| Compound | Symmetry | Method | Remark | Formation energy per atom [eV per atom] |
|---|---|---|---|---|
| ZrNbZn6 | Amm2 | HSE | doubtful: it includes the strain energy of another functional's geometry | -0.21 |
| Cd4Sb2Se | I4/mmm | BEEF-vdW | - | 0.11 |
| Pd4SnSb | P4mm | HSE | - | -0.63 |
| Ag2Cu5 | R-3m | GGA-PBEsol | - | 0.10 |
| Ta4B3P | R-3m | GGA-PBEsol | - | -0.67 |
| ZrRuCoIn | F-43m | GGA-PBEsol | - | -0.34 |
| Si2BGe | C2/m | DFT-LDA | doubtful: it includes the strain energy of another functional's geometry | 0.85 |
| AgCu2Bi4 | R-3m | HSE | - | 0.09 |